Q: What does GGA-PBEsol give for a (110)-oriented surface of tetragonal Sn4Au in I41/a, #88 (d_slab = 6.6 Å)?
A: The γ_surf is 0.48 J/m^2.

Task: estimate the GGA-PBEsol result for a (100)-oriented surface of monoclinic Rh2Ca2Sb in C2/c, #15 (d_slab = 9.6 Å).
Answer: γ_surf 1.22 J/m^2

Q: What does r²SCAN give for the (110) surface of NbPd2 in I4/mmm (11.8 Å film)?
A: The γ_surf is 1.84 J/m^2.

Q: What does HSE give for a (100)-oriented surface of tetragonal SrB2C2 in P4/mbm, #127 (d_slab = 8.1 Å) (remark: doubtful: it includes the strain energy of another functional's geometry)?
A: The γ_surf is 1.96 J/m^2.

Task: estimate the GGA-PBEsol result for a (010)-oriented surface of orthorhombic LaAsS in Pnma, #62 (d_slab = 7.9 Å).
Answer: γ_surf 0.99 J/m^2

Q: What does optPBE-vdW give for the (010) surface of LaN2 in C2/c (6.1 Å film) (remark: doubtful: it includes the strain energy of another functional's geometry)?
A: The γ_surf is 1.18 J/m^2.

Task: estimate the GGA-PBEsol result for a (10-10)-oriented surface of hexagonal CuAu3 in P63/mmc, #194 (d_slab = 9.7 Å).
Answer: γ_surf 1.12 J/m^2

Q: What does HSE give for a (101)-oriented surface of tetragonal MnK2Cl4Br2 in I4/mmm, #139 (d_slab = 11.3 Å)?
A: The γ_surf is 0.05 J/m^2.